DFT results

Formula, Space group, Case, observed, Functional, Remark, Result
cubic Li2S, -, -, -, the RPA on a second structure type (on r2SCAN's orbitals), -, relative energy of the rutile form by the RPA 116 meV per atom; absolute RPA energy difference from the rutile form 116 meV per atom
Ga5ZnTi4, P4/m, -, -, r²SCAN, -, shear modulus 81 GPa; Young's modulus 199 GPa
Cs2MnS2, Ibam, -, -, r²SCAN, -, computed band gap 2.66 eV
(041) Sn2IrCa surface, Cmcm, -, -, r²SCAN, -, work function 3.69 eV
In2TeS2, I41md, -, -, the RPA on the bulk modulus (on r2SCAN's orbitals), -, bulk modulus by the RPA 19.9 GPa
Mn23C6, Fm-3m, -, -, "r2SCAN+DMFT at 600 K with a fixed double counting, paramagnetic", -, paramagnet's gap by DMFT 0.0 eV; largest instantaneous local moment along one axis by DMFT 2.80 μB; paramagnet's largest lasting local moment along one axis by DMFT 2.17 μB
Co3Mn5, P4/mmm, -, -, r²SCAN, -, net magnetic moment 1.68 μB per atom
MgHgSn2P4, I-4, -, -, HSE06, -, formation energy -0.21 eV per atom
(112) Pt2MnTi surface, I4/mmm, -, -, r²SCAN, -, surface energy 1.73 J/m²
LuInO3, P63cm, (21-30) surface, -, r²SCAN, -, surface energy 1.14 J/m²
antifluorite Rb2Se, -, -, -, the relaxation of a second structure type (r2SCAN), -, computed change of the functional's gap to the rutile form -0.67 eV; change of volume to the rutile form 21.5 %
Ca3BO3As, P63/mmc, -, -, r2SCAN+rVV10, -, bulk modulus 72 GPa
OsLa6O12, R-3, -, -, r²SCAN, -, computed least direct gap 0.35 eV
EuHfF7, P21/m, -, -, r2SCAN+rVV10, -, formation energy -4.04 eV per atom
As2Te2Se, P21/c, -, -, r²SCAN, -, formation energy -0.05 eV per atom
Fe2P3O10, P21/m, -, -, r2SCAN+U, -, largest atomic moment 3.76 μB; magnetisation 0.00 T; lead of parallel spins over the best other order -6 meV per magnetic atom
reidite (ZrSiO4), I41/a, -, "ZrSiO4 (body-centred tetragonal, I41/amd): band gap 6.5 eV (approximate)", r²SCAN, -, computed band gap 4.75 eV
Li6O(PO4)Br, F-43m, -, -, r²SCAN, -, volume 10.9 Å³ per atom
Fe2Co2Al7, R-3m, -, -, r²SCAN, -, formation energy -0.12 eV per atom
BiY6Se4, Cmcm, -, -, r²SCAN, -, formation energy -1.67 eV per atom
(101) C18H5BO2NSClF10 surface, P-1, -, -, r2SCAN+rVV10, -, surface energy 0.13 J/m²
(110) chalcopyrite ZnGeSb2 surface, I-42d, -, -, r2SCAN+rVV10, -, surface energy 0.71 J/m²
Mn3N, P6322, -, -, r²SCAN, not an altermagnet, spin polarisation of a current along its best direction 0.00 %; largest altermagnetic splitting 0.00 eV; mean altermagnetic splitting 0.000 eV
Mg2GaSbO6, R3, -, -, r²SCAN, -, net magnetic moment 0.00 μB per atom